Calculated properties

When the reaction Si2H6(g) → SiH3* + SiH3* (dissociative adsorption; the two halves go to facing atoms of two dimer rows) at whichever two nearby dimer atoms give the lowest path (bare Si and bare Si) on adsorbate-free Si(001)-(2×1) strained biaxially by −3.0% in the surface plane (2.22 nm² cell) is calculated with RPBE//r2SCAN+rVV10 (remark: r2SCAN+rVV10 missed its lab check on barriers; a state with two lone dangling bonds may have a lower, spin-polarized form), the activation barrier (from the adsorbed state) is 0.69 eV, the transition-state energy (relative to the separated reactants) is 0.81 eV, the reverse barrier is 1.80 eV and the overall barrier (largest rise from any state to a later one) is 0.81 eV.